HSE06 on r2SCAN geometries predicts that a Ga atom (bonded to 5 O; 3.72 Å from the defect) at interstitial H (charge -1; as H on metal; nearest metals Zn at 1.6 Å, Zn at 1.7 Å, In at 2.3 Å, Ga at 3.3 Å and Zn at 3.5 Å) in low-density non-crystalline InGaZnO₄ (mass density 5.53 g/cm³) (remark: such values missed their lab check; a learned potential made the glass; usually not the lowest form at this charge) has a ⁷¹Ga C_Q of -20.3 MHz.